Calculated properties

compound  case  method  remark  r(C–Si) for the bond formed, product structure [Å]
amorphous SiO$_2$ bearing 4.1 fluorine atoms per square nanometer  reaction F* + Hf(MeCp)2Me(OMe) → Me* + Hf(MeCp)2F(OMe) (Hf(MeCp)2Me(OMe) = methoxo(methyl)bis(methylcyclopentadienyl)hafnium), simulation cell cross-section 1.45 nm²  r2SCAN+rVV10  one patch of a glass that a learned potential made; the slab has a lower form  1.83